[hybrid DFT (HSE06)] monoclinic ZrO2 (space group P21/c), C on O's site next to Hf on Zr's site, charge -1, spin 1/2, on the O site with 4 Zr at a mean 2.21 Å, about C1 symmetry, nucleus: O with 2 Zr at 2.05 to 2.06 Å and 1 Hf at 2.16 Å, 2.95 Å from the atom with the most spin (remark: this charge is never the stable one): isotropic ¹⁷O hyperfine coupling a = -6.82 MHz, axial ¹⁷O hyperfine coupling b (A∥ = a + 2b) = -3.38 MHz, quadrupole coupling eQVzz/h of ¹⁷O = -0.66 MHz, field-gradient asymmetry η = 0.55, net spin on the atom (in its Voronoi cell) = 0.022 electrons, net s spin on the atom (in its PAW sphere) = 0.001 electrons